[r²SCAN+rVV10] Ga4Al3Sb7 (R3m), neutral Sb vacancy (site 3 of 7), 42-atom cell, from the pure elements (remark: doubtful: it includes the strain energy of another functional's geometry): formation energy E_f = 3.84 eV
[AM05] PtAgCu3 (R3m, #160), (11-20) surface, slab thickness = 4.1 Å: D(E) averaged from about 0.2 eV below to about 0.2 eV above E_F = 0.634 states/eV per atom
[LDA] Bi3SbS6, Sn substituting for Bi (site 2 of 3) in a sheet, 1 in 6 (remark: doubtful): vacuum work function = 5.65 eV
[PBE] LaY3P4 (I4/mmm): formation energy = -1.61 eV atom⁻¹